DFT results

SiO2 layer on the 4H-SiC(11-20) surface, C atom (bonded to 3 Si at 1.77 to 1.79 Å; 2.1 Å from the defect's centre; 2.0 Å into the 4H-SiC from the interface) at a Si vacancy (charge -2; spin moment 2 μB; 3.8 Å into the 4H-SiC from the interface) in a stack by PBEsol ΔSCF on HSE06 geometries (remark: atoms' shifts narrowly missed their lab check; one small model of the interface) -> C 1s binding energy shift due to initial-state effects, relative to the line averaged over the 4H-SiC interior before the defect is introduced -2.15 eV, C 1s binding energy shift due to final-state effects, relative to the average inside the 4H-SiC with the defect absent -0.24 eV
bare NiAl (110) substrate, C atom (bonded to 3 H and C) of intact adsorbed EtNH2, surface concentration Γ = 1.08 nm⁻² by r2SCAN ΔSCF on r2SCAN+rVV10 geometries (remark: not checked against measurements) -> initial-state part of the C 1s shift (relative to C bonded to 3 H and C in gaseous EtNH2, after adding the adsorbate-free surface's work function) 1.74 eV
hydroxylated (-111) facet of m-HfO2 bearing 2.3 terminal and 2.3 bridging OH groups plus 2.3 adsorbed H2O per nm², C atom (bonded to H and 2 O) of intact adsorbed HCOOH, surface concentration Γ = 0.76 nm⁻² by r2SCAN ΔSCF on r2SCAN+rVV10 geometries (remark: not checked against measurements; at best metastable, as a reacted form is lower) -> C 1s CLS, initial-state component, relative to C bonded to H and 2 O in HCOOH(g) 0.40 eV
(2×1)-reconstructed Si(100) surface with one Si–OH and one Si–H per dimer, all Si–OH on the same side of the row, C atom (in COS; bonded to O and S, and to Si of the surface) of reacted COS (inserted into a surface Si-Si bond), surface concentration Γ = 0.85 nm⁻² by r2SCAN ΔSCF on r2SCAN+rVV10 geometries (remark: not checked against measurements; the surface is metastable, as it has a lower form; other products may be lower) -> initial-state C 1s core-level shift vs. C bonded to O and S in gas-phase COS -1.08 eV
buckled-dimer Si0.5Ge0.5(100)p(2×2) surface without adsorbates, C atom (bonded to H and 2 C; C-C 1.37 to 1.43 Å) of intact adsorbed Ru(EtCp)2, surface concentration Γ = 0.82 nm⁻² by r2SCAN ΔSCF on r2SCAN+rVV10 geometries (remark: not checked against measurements; one random arrangement of the alloy; partly dissociated, with a bond stretched by over 18%) -> initial-state part of the C 1s shift (relative to C bonded to H, 2 C and Ru in gaseous Ru(EtCp)2, 1.43, 1.43 and 2.18 Å from its heavy neighbours) 0.79 eV
bare, unpassivated amorphous Al2O3, C atom (in C2H3O2; bonded to 2 O and C) of reacted acetic acid (split into C2H3O2 (on Al) and H (on O)), surface concentration Γ = 0.90 nm⁻² by r2SCAN ΔSCF on r2SCAN+rVV10 geometries (remark: not checked against measurements; one small patch, and a learned potential made the glass; other products may be lower) -> C 1s BE shift due to initial-state effects (ref. C bound to 2 O and C in AcOH vapour) 0.48 eV
hydroxylated (0001) slab of hexagonal La2O3 (OH coverage: 10.0 nm⁻²), C atom (in C6H17HfN2O; bonded to 3 H and C; one of 2 alike) of the adsorbed product of the step O-Hf(NEtMe)3* + H2O → O-Hf(NEtMe)2(OH)* + HNEtMe (earlier: Hf(NEtMe)4 binds at O-H and loses NEtMe as HNEtMe), surface concentration Γ = 0.83 nm⁻² by r2SCAN ΔSCF on r2SCAN+rVV10 geometries (remark: not checked against measurements; one of several forms of this termination; the surface is metastable, as it has a lower form; the product may have lower forms) -> ΔE_i of the C 1s level w.r.t. C bonded to 3 H and C in gaseous Hf(NEtMe)4 -0.74 eV
bare amorphous InGaZnO4, C atom (bonded to O and Co; C-O 1.14 Å, C-Co 1.76 Å; one of 5 alike) of intact adsorbed dicobalt hexacarbonyl tert-butylacetylene, coverage 0.86 per nm² by r2SCAN ΔSCF on r2SCAN+rVV10 geometries (remark: not checked against measurements; one small patch, and a learned potential made the glass) -> initial-state part of the C 1s shift (relative to C bonded to O and Co in gaseous CCTBA, a mean over 6 such atoms) 0.84 eV
TiN(111) slab capped by a complete layer of NH in place of the next N plane, C atom (in C9H21O3Ti; bonded to H, O and 2 C; one of 3 alike) of the adsorbed product of the step N-H* + Ti(OiPr)4 → N-Ti(OiPr)3* + iPrOH, surface concentration Γ = 1.08 nm⁻² by r2SCAN ΔSCF on r2SCAN+rVV10 geometries (remark: not checked against measurements; an idealized termination; the product may have lower forms) -> initial-state part of the C 1s shift (relative to C bonded to H, O and 2 C in gaseous Ti(OiPr)4, after adding the adsorbate-free surface's work function) -0.14 eV
amorphous Si3N4 with 4.3 F and 4.3 NH per nm², C atom (bonded to H, N and C; one of 2 alike) of intact adsorbed pyridine, coverage 0.86 per nm² by r2SCAN ΔSCF on r2SCAN+rVV10 geometries (remark: not checked against measurements; one small patch, and a learned potential made the glass; the surface is metastable, as it has a lower form) -> initial-state part of the C 1s shift (relative to C bonded to H, N and C in gaseous pyridine) 1.76 eV
bare Ge(100), with buckled dimers (p(2×2)), C atom (bonded to H and 2 C; one of 2 alike) of intact adsorbed thiophene, coverage 0.78 per nm² by r2SCAN ΔSCF on r2SCAN+rVV10 geometries (remark: not checked against measurements) -> initial-state part of the C 1s shift (relative to C bonded to H and 2 C in gaseous thiophene) 0.80 eV
clean (010) face of orthorhombic NiSi (Pnma, shortest axis b), C atom (bonded to 3 H and Si; one of 2 alike) of intact adsorbed SiMe2Cl2, surface concentration Γ = 0.89 nm⁻² by r2SCAN ΔSCF on r2SCAN+rVV10 geometries (remark: not checked against measurements; the thin slab distorts; the surface is metastable, as it has a lower form; at best metastable, as a reacted form is lower) -> initial-state part of the C 1s shift (relative to C bonded to 3 H and Si in gaseous SiMe2Cl2, after adding the adsorbate-free surface's work function) 0.88 eV